When the etch step (*O)2SiF2 + HF(g) + HF(g) → (*O)SiF3 + *OH + HF(g) (HF breaking the Si-O back bond, with a second HF as the proton's relay; once the site has reacted with 1 HF) on a-SiO2 (1.4 free OH nm⁻²) (site: Si, initial bonds: F 1.58 Å, F 1.58 Å, O 1.59 Å, O 1.61 Å, bond broken: 1.59 Å, cell area: 1.45 nm²) is calculated with r2SCAN+rVV10 (remark: one patch of a glass that a learned potential made; one site of one small amorphous model; other bonds change too; the product has a lower form; the surface is metastable, as it has a lower form), the equilibrium length of the product's new Si-F bond is 1.58 angstrom and the equilibrium length of the product's new O-H bond is 0.96 angstrom. We ran rev-vdW-DF2 on HfBr + H → Hf + HBr, all adsorbed, on Si-terminated HfSi(210) (axes b < c < a) (remark: this method puts whole depositions too far uphill) and found that its reaction energy with each species adsorbed separately is 2.43 eV. We ran DFT (r2SCAN) on a V_N+H defect near the interface of a pseudomorphic Al0.25Ga0.75N film on GaN(0001) (1.6 Å into the Al0.25Ga0.75N from interface 2, the N face, (000-1), of GaN against Al0.25Ga0.75N) (remark: one site in one model; not checked against measurements) and found that its binding energy with respect to atomic H (positive = exothermic binding), q = +1 → +1 is 1.52 eV, its binding energy with respect to atomic H (positive = exothermic binding), q = 0 → 0 is 2.51 eV and its binding energy relative to an isolated H atom with the Fermi level at the conduction band minimum of GaN (positive = bound) is 2.41 eV. When a C-for-O substitution adjacent to a La-for-Hf substitution in HZO (Pc) (polar orthorhombic phase, Hf and Zr in alternate (001) planes, charge 0, spin 1/2, on the O site with 2 Hf and 2 Zr at a mean 2.19 Å, about C1 symmetry, nucleus: Zr with 7 O at 2.00 to 2.58 Å and 1 C at 2.15 Å, 2.15 Å from the atom with the most spin) is calculated with hybrid DFT (HSE06) (remark: this charge is never the stable one; the sign means little, as η is near 1), the quadrupole interaction constant eQV_zz/h for zirconium-91 is -39.4 MHz and the quadrupole asymmetry parameter is 0.99. When a freestanding Hf0.5Zr0.5O2 membrane with (001) faces and 6 cation layers, derived from the monoclinic P21/c polymorph (Hf and Zr in alternate planes, 2×1 cell, bare, doped with 1 Ce for Hf per 53 Å² cell, dopants in the outermost cation layer at the face with the lower vacuum level before doping) is calculated with r2SCAN+rVV10 (remark: not checked against measurements; the k-mesh can miss a band edge), the ionisation energy at the face with the higher vacuum level before doping is 8.11 eV, the vacuum level minus VBM at the face whose vacuum level was lower before doping is 7.00 eV, the electron affinity at the face with the higher pre-doping vacuum level is 6.18 eV, the electron affinity at the face with the lower vacuum level before doping is 5.08 eV and the calculated VBM–CBM gap (counting any surface states) is 1.92 eV. We ran rev-vdW-DF2//r2SCAN+rVV10 on the reaction In(tfac)* + 2 F* → In vacancy + InF2(tfac)(g) (tfac = trifluoroacetylacetonate) at a top In atom (originally bonded to 6 F) on (01-12) InF3 (surface area of 1.17 nm² per cell) (remark: not checked against measurements) and found that its energy cost of releasing the etch product from the surface into the gas phase is 3.90 eV. We ran RPBE//r2SCAN+rVV10 on the reaction H2S(g) → S(surface) + H2(g) on bare Rh(111) following sulfur adsorption, 16.1 × 10¹⁴ cm⁻² S added (surface area of 0.75 nm² per cell) (remark: r2SCAN+rVV10 missed its lab check; a rebuilt layer, which a real surface needn't reach; r2SCAN+rVV10's magnetism here may be an artefact) and found that its mean reaction energy between zero coverage and this coverage is -0.67 eV. When the reaction SbH3(g) → SbH2* + H* (dissociative adsorption; SbH2 goes to the Ga atom and H to the Sb atom) at two bonded surface atoms (bare Ga and bare Sb) on bare GaSb(110) surface (A = 1.58 nm² per surface cell) is calculated with HSE06-D3(BJ)//r2SCAN+rVV10 (remark: not checked against measurements), the binding energy before reaction (negative if bound) is -0.88 eV and the energy of the product relative to the separated reactants is -0.62 eV. When a bilayer of BiTeI (Te-Bi-I from the bottom) on BiTeI (I-Bi-Te from the bottom) sliding from AcB CbA to AcB AcB stacking (anion positions in capital letters, lowest atomic plane first) is calculated with optB86b-vdW (remark: not checked against measurements), the lattice constant (fixed at the monolayer value) is 4.341 angstrom. When the reaction Ru(EtCp)(dmpd)* + O* → Ru(EtCp)* + CH3C(CH2)CHC(CH2)(CH3)O* on Ru(10-15) (dmpd: 2,4-dimethylpentadienyl) is calculated with harmonic transition-state theory on rev-vdW-DF2 (remark: this method missed its lab check on barriers; an adsorbate's ring lies on the surface, and has nearly left its metal; the saddle is only one stage's, and another may be higher; a lower path, on which other bonds change too, may exist; the barrier may be far too high, as the path may not begin at the reactant's lowest pose; DFT didn't follow the whole path), the 300 °C reverse rate constant per site at unit coverages, log10(k/s⁻¹) is -21.6. When CH3CHCH* → CH3CCH* + H* on the Ni/Si-terminated NiSi(010) surface (lattice parameters b < a < c) is calculated with optB88-vdW//rev-vdW-DF2 (remark: the same calculation in rev-vdW-DF2 missed its lab check), the E_TS − E_IS, with the adsorbed reactant as initial state is 0.68 eV. We ran harmonic transition-state theory on optB88-vdW//rev-vdW-DF2 on the elementary step RuH(PF3)2* → Ru(PF3)2* + H* at the Al/Ru-terminated (110) surface of RuAl (remark: the same calculation in rev-vdW-DF2 missed its lab check on barriers; the saddle has no imaginary mode on a rigid slab) and found that its lg(k_fwd/s⁻¹) at 200 °C is 12.4, its lg(k_fwd/s⁻¹) at 300 °C is 12.5 and its lg(k_fwd/s⁻¹) at 400 °C is 12.5. We ran ωB97M-V//r2SCAN+rVV10 on the etch reaction MnCl2(s) + CH3CN(g) → MnCl2(CH3CN)(g) of bulk MnCl2 crystal (R-3m) (remark: only r2SCAN+rVV10 has a lab check's verdict) and found that its overall reaction energy, normalised to the number of atoms removed is 1.59 eV. When an In atom (with a share of the trapped electrons; neighbours O at 2.11, 2.14, 2.28, 2.29 and 2.47 Å; nearest metal Ga at 2.69 Å; 2.0 Å from the defect) at an O vacancy holding one H (charge -1; as H on metal; the missing O was bonded to 3 In and 1 Ga; nearest metals Ga at 1.7 Å, In at 2.0 Å, In at 2.4 Å, In at 2.7 Å and In at 2.9 Å) in amorphous In-Ga oxide (In:Ga = 1:1) is calculated with LAK on r2SCAN geometries (remark: such values missed their lab check, which had only other elements; a learned potential made the glass; the structure isn't a minimum in HSE06; it may ionize in a larger cell; metals trap two of the electrons, and in HSE06 such forms are almost never as stable as charge +1), the ¹¹⁵In NQCC (C_Q) is 307 MHz and the η (EFG) is 0.53. We ran HSE06 on r2SCAN geometries on an H atom (neighbours In at 2.02 Å (which has 5 O), In at 2.13 Å (4 O), In at 2.40 Å (5 O); nearest O at 2.56 and 2.69 Å) at an O vacancy holding one H (charge +1; as H on metal; the missing O was bonded to 4 In; nearest metals In at 2.1 Å, In at 2.2 Å, In at 2.2 Å, In at 2.4 Å and In at 3.8 Å) in amorphous In-Zn-O with In:Zn = 5:1 (remark: such values missed their lab check, which had only other elements; a learned potential made the glass; includes a lasting rearrangement of the glass) and found that its ²H C_Q is 0.035 MHz and its η (EFG) is 0.08. When the reaction Hf-O + H2O → Hf-OH + H-O of one molecule with one Hf-O bond in non-crystalline La2Hf2O7 (at one 2.03 Å bond between the attacked Hf (bonded to 6 O) and the leaving O (bonded to 1 Hf and 3 La, at 87°, 95° and 96° to the bond), selected for its low transition state) is calculated with r2SCAN+rVV10 (remark: a learned potential made the glass; other bonds change too; the molecule falls apart with no barrier; the attacked bond doesn't fully break; the energy may include a settling of the glass), the ZPE-corrected minus uncorrected reaction energy (both measured from the free gas and the empty glass) is 0.12 eV. When the reaction Ga(OiPr)3* + 3 H* (on O) → Ga vacancy holding 3 H + Ga(OiPr)3(g) at a top Ga atom (originally bonded to 3 O) on pristine β-Ga2O3(010) (surface area of 1.37 nm² per cell) is calculated with ωB97M-V//r2SCAN+rVV10 (remark: not checked against measurements; the surface is metastable, as it has a lower form), the energy cost of releasing the etch product from the surface into the gas phase is 5.05 eV. We ran DFT (r2SCAN) on Cr migration by the interstitial mechanism in ZrSi2 (Cmcm) (axes c < a < b) and found that its QTAIM charge of Cr in the ground-state configuration is -0.13 e, its magnetic moment of Cr in the lowest-energy state is 0 μB, its relaxation volume Ω_rel of the lowest-energy state is 13.8 Å^3, its closest Cr-Si contact in the lowest-energy structure is 2.24 angstrom and its closest Cr-Zr contact in the lowest-energy structure is 2.87 angstrom. We ran r2SCAN+rVV10 on one Ti atom on defect-free freestanding single-layer 1T-PtS2 (TS for passing through the sheet) and found that its magnitude of z relative to the sheet midplane is 1.08 angstrom and its Hirshfeld spin moment of Ti is 0.00 μB. We ran PBEsol ΔSCF on r2SCAN+rVV10 geometries on a surface O atom (bonded to H and 3 Al; donating an H bond to O; 0.1 Å above the adsorbate-free surface's top heavy atom) beside reacted acetic acid (split into C2H3O2 (on Al) and H (on O)) on bare α-Al2O3(1-102) (coverage 0.82 per nm²) (remark: other products may be lower) and found that its E_B(O 1s) (adsorbate-free surface E_vac = 0, calibrated to one experimental line) is 538.11 eV and its O 1s binding energy shift relative to the substrate peak is 1.99 eV. We ran rev-vdW-DF2 on solid C9H19BN2 (SMILES [BH3-]c1n(C(C)C)cc[n+]1C(C)C) (P21/c phase, molecular solid, 4 formula units in each primitive cell) and found that its mass per unit volume is 1.039 g/cm³, its unique-axis lattice constant is 10.807 angstrom and its lowest zone-center optical phonon frequency is 22 cm^-1. When adsorbed CH2CC → adsorbed CHCC + adsorbed H on θ-CuAl2(101) with Al/Cu termination is calculated with rev-vdW-DF2 (remark: not checked against measurements; the surface itself rearranges), the reaction energy with each species adsorbed separately is 0.39 eV. We ran r2SCAN+rVV10 on the band of the O-H stretch of OH bonded to Ga (one mode per cell) at the reacting site after the step O-MoO2Cl* + H2O → O-MoO2(OH)* + HCl (earlier: MoO2Cl2 binds at O-H and loses Cl as HCl) on OH-terminated amorphous InGaZnO4 (6.9 OH nm⁻²) (in-plane cell area of 1.2 nm²) (remark: one small patch, and a learned potential made the glass; the product may have lower forms) and found that its mean internuclear distance r of the bonds taking part in the stretch is 0.962 angstrom and its Cartesian interatomic force constant along the bond is 49.7 eV/Å². We ran r2SCAN+rVV10 on the removal of one surface atom as SiBr(g) on Br-for-H exchanged 4H-SiC(0001) (3.1 per nm²) starting from one H on every top Si (surface area of 0.98 nm² per cell) (remark: not checked against measurements; an upper bound; on the hexagonally stacked one of this polytype's two terraces) and found that its lowest removal energy found among the sites, with any ligands supplied by the surface is 9.43 eV. We ran PBE0-D3(BJ)/SMD//B3LYP-D4 on the aqueous oxidation of the Ge-Si bond of GeH(SiH3)2-SiH3 (a cluster model of SiGe) by H2SO5 (3 further explicit waters, etchant at 1 mol/L, its parts already together, one-step oxidation) (remark: this method missed its lab check; ωB97M-V's barriers for Ge and SiGe are far above those from measured etch rates) and found that its maximum Gibbs energy rise from the reactants or any minimum to a later transition state at 25 °C is 106.8 kJ/mol and its log10 of the Eyring rate constant per bond (s⁻¹) at 25 °C and 1 M preassociated etchant is -5.9. When a vanadium-for-Ge substitution in rutile germanium dioxide (charge 0, spin 1/2, about D2h symmetry, nucleus: Ge with 6 O at 1.87 to 1.92 Å, 2.89 Å from the atom with the most spin, mean of 2 alike) is calculated with r2SCAN on HSE06 geometries, the germanium-73 quadrupole coupling constant (QCC) is -17.9 MHz and the atomic spin population (Voronoi partitioning) is 0.011 electrons. When an N atom (bonded to 6 Ta at 2.17 to 2.29 Å; bonded to the added Ta; in the electrode's outer plane) at Ta on Al's site (2.4 Å into the amorphous Al2O3 from the electrode's outer plane) in a stack of amorphous Al2O3 between TaN(001) electrodes with 4.8 more O per nm² is calculated with PBEsol ΔSCF on r2SCAN geometries (remark: atoms' shifts narrowly missed their lab check; one small model of the interface; the stack has a lower, rebuilt form), the N 1s core-level shift relative to the same atom in the defect-free structure is -0.11 eV, the initial-state term of ΔE_B(N 1s) relative to the same atom in the defect-free model is -0.09 eV and the N 1s ΔBE, final-state part (with defect minus without, same atom) is -0.02 eV. We ran DFT (PBEsol) on Ti at the coincidence interface of Ir(111) with TiN(001) (one solute atom per 1.02 nm², matched at 16:11 surface cells, rotated by 4.3°, TiN strained by 3.6% and 0.3%) (remark: not checked against measurements; an idealized interface, with no sites tried inside the TiN) and found that its min E_seg vs. substitutional solute in bulk Ir (E_seg < 0: segregation favored) is -0.25 eV. We ran harmonic transition-state theory on r2SCAN+rVV10//rev-vdW-DF2 on the reaction N(CH3)2* → CH3NCH2* + H* on Pt(111) (remark: the same calculation in rev-vdW-DF2 missed its lab check on barriers) and found that its lg(k_fwd/s⁻¹) at 200 °C is 9.9, its lg(k_fwd/s⁻¹) at 300 °C is 10.5, its lg(k_fwd/s⁻¹) at 400 °C is 11.0 and its 300 °C reverse rate constant per site at unit coverages, log10(k/s⁻¹) is 4.3. When a F-for-O substitution adjacent to a Ti-for-Zr substitution in monoclinic zirconia (charge 0, spin 1/2, on the O site with 3 Zr at a mean 2.09 Å, about C1 symmetry, nucleus: O with 2 Zr at 2.05 to 2.06 Å and 1 Ti at 2.08 Å, 2.08 Å from the atom with the most spin) is calculated with r2SCAN on HSE06 geometries, the electric quadrupole interaction constant eQV_zz/h of O-17 is 0.73 MHz and the atomic spin population (Voronoi partitioning) is -0.004 electrons. When the reaction CoCp(CO)2 → Co(C5H5)(CO)* + CO (neutral ligand's displacement) on hydroxylated monoclinic HfO2(-111) with 2.3 terminal and 2.3 bridging OH/nm² (A = 1.31 nm² per surface cell) is calculated with transition-state theory on r2SCAN+rVV10 (remark: not checked against measurements; a spin crossing wasn't calculated; its electronic state is in doubt; the barrier may be largely the molecule's release from another site; the products lie above the transition state), the log10 of the gas-surface reaction rate in s⁻¹ per free site at a reactant gas pressure of 1 Torr and 100 °C is -4.3, the log10 of the gas-surface reaction rate in s⁻¹ per free site at a reactant gas pressure of 1 Torr and 200 °C is -3.2, the log10 of the gas-surface reaction rate in s⁻¹ per free site at a reactant gas pressure of 1 Torr and 300 °C is -2.5, the log10 of the gas-surface reaction rate in s⁻¹ per free site at a reactant gas pressure of 1 Torr and 400 °C is -2.0, the log10 of the rate coefficient in s⁻¹ for crossing the barrier out of the adsorbed state at 100 °C is -4.0 and the log10 of the rate coefficient in s⁻¹ for crossing the barrier out of the adsorbed state at 200 °C is -0.2. When I loss from cyclic CH(SiI3)CHCHCHCH* to cyclic CH(SiI2)CHCHCHCH* and adsorbed I on Si-terminated Mo5Si3(110) is calculated with harmonic transition-state theory on optB88-vdW//rev-vdW-DF2 (remark: the same calculation in rev-vdW-DF2 missed its lab check on barriers; an earlier saddle may be higher), the lg(k_fwd/s⁻¹) at 200 °C is 9.4, the lg(k_fwd/s⁻¹) at 300 °C is 10.1, the lg(k_fwd/s⁻¹) at 400 °C is 10.6, the 300 °C reverse rate constant per site at unit coverages, log10(k/s⁻¹) is -6.0 and the base-10 logarithm of the reactive sticking coefficient at 300 °C is 0.0.